DFT results

At the r2SCAN+rVV10 level, RbTbSe2 (rubidium terbium selenide) [R-3m, rhombohedral] shows a shear elastic modulus of 26 GPa and an elastic modulus of 65 GPa.
According to a calculation of the electrons' pair interaction (RPA screening on LDA's bands), Ni6InTe2 (nickel indium telluride) [I4mm, tetragonal] has a dimensionless screened Coulomb repulsion μ of 0.29.
According to RPBE, the (130) surface of CaIrO3 [Cmcm] has a DFT-RPBE adsorption energy Ead of molecularly adsorbed N2 of -0.69 eV.
At the HSE06 with spin-orbit coupling where it matters, over all directions level, CaPt3O6 (calcium platinum oxide) [Cmmm, orthorhombic] shows an electron effective mass of 2.38 mₑ.
According to r2SCAN+rVV10, intermetallic BaAg3Zn2 [Cmcm, orthorhombic] has a calculated band-gap energy of 0.00 eV.
At the NEVPT2 level, CdSbO2F [P21/m] shows a Co²⁺ ⁴T_1(F) absorption band energy of 0.856 eV and a d–d excitation energy to the ⁴T_1(P) state of Co(II) of 2.51 eV.
According to r²SCAN, the (131) surface of C54 TiGe2 [Fddd] has a surface energy σ of 1.32 J/m^2.
At the r²SCAN level, Y2Be2SiO7 [P-421m] shows a crystal density of 4.42 g cm⁻³, an energy relative to competing phases of -18 meV per atom and an E_coh per atom of 6.80 eV per atom. In the lab, it shows a density of 4280 kg/m³, or 4.28 g/cm³.
At the r2SCAN+rVV10 level, Ba3HgIn [Cmcm] shows a particle elongation (Gibbs–Wulff construction) of 1.01, a degree of flatness of the equilibrium particle shape of 1.7, a fraction of the Wulff shape covered by the predominant {hkl} family of 38 %, a ⟨γ⟩_Wulff of 0.45 J/m^2, a formation energy E_f of 5 nm NPs of -0.327 eV per atom and a sphericity of the equilibrium crystal shape of 0.87.
According to r2SCAN+rVV10, the (111) surface of Ca2 N1 O3 P1 [Pnma, orthorhombic] (remark: perhaps lowered by a distortion) has a surface energy σ of 1.23 J/m^2.
At the r²SCAN level, SrRh2O4 (strontium rhodium oxide) [Pmmn, orthorhombic] shows a shear elastic modulus of 52 GPa and an elastic modulus of 138 GPa.
At the r²SCAN level, the (103) surface of HfTi2N3 (hafnium titanium nitride) [Immm, orthorhombic] (slab: large) shows a DFT-r2SCAN NH3 adsorption energy of -0.93 eV.
At the r²SCAN level, TmNi3Ga2 [P6/mmm] shows a bulk modulus of 144 GPa.
At the HSE level, BaMg2N2 (barium magnesium nitride) [P-3m1, trigonal] shows a calculated band-gap energy of 1.94 eV.
According to r²SCAN, the (10-1) surface of Mn8FeNi9Al18 [C2/m] has a surface energy σ of 1.93 J/m^2.
According to r²SCAN, the (100) surface of Y5Tl2Te2 (yttrium thallium telluride) [Cmce, orthorhombic] has a surface energy σ of 0.48 J/m^2.